Crystal & System & Functional & Remark & Result \\
\hline
amorphous In-Zn oxide (In:Zn = 2:1) & O atom (bonded to 4 In; 3.12 Å from the defect) at an O vacancy (charge +2; the missing O was bonded to 3 In and 1 Zn; nearest metals Zn at 1.9 Å, In at 2.3 Å, In at 2.6 Å, In at 2.7 Å and In at 3.2 Å) & HSE06 on r²SCAN geometries & such values missed their lab check; a learned potential made the glass & ¹⁷O quadrupole coupling C_Q (eQV_zz/h) -1.79 MHz \\
OCH3/α-cristobalite SiO2(101), single-silanol density 4.9 nm⁻² & associative (non-dissociative) adsorption at 0.61 nm⁻² & r²SCAN+rVV10 & - & slab deformation energy 0.22 eV; adsorbate strain energy (distortion/interaction analysis) 0.01 eV; interaction term of the adsorption energy, with adsorbate and surface in their deformed geometries -0.77 eV; nonlocal correlation contribution to the adsorption energy (dispersion) -0.11 eV; change in zero-point energy upon adsorption 0.06 eV; largest harmonic wavenumber of the adsorbed species 3054 cm^-1 \\
organosilicate glass (SiCOH) with two methyl groups to three Si (modelled as Si27C18O45H54) & reaction Si-CH3 + H2 → Si-H + CH4 of one molecule with one Si-CH3 bond, at one 1.84 Å bond picked as typical, with the attacked Si bonded to 3 O and 1 C, and the leaving C to 3 H and 1 Si at angles of 110°, 110° and 111° to the bond & rev-vdW-DF2 on r²SCAN+rVV10 geometries & the same calculation in r2SCAN+rVV10 missed its lab check on reaction energies; the glass is a bond-switching model & reaction energy E_rxn (w.r.t. the isolated molecule and bare glass, by-product outgassed, negative if downhill) 0.02 eV \\
reaction H2* → 2 H* on Ru(0001) precovered with 2.5 chd per nm² & 1.59 nm² cell, chd: 1,3-cyclohexadiene & rev-vdW-DF2 & this method missed its lab check on clean surfaces' barriers & reverse activation barrier from the separately adsorbed products 0.74 eV; TS energy vs. gas-phase reactant -0.27 eV \\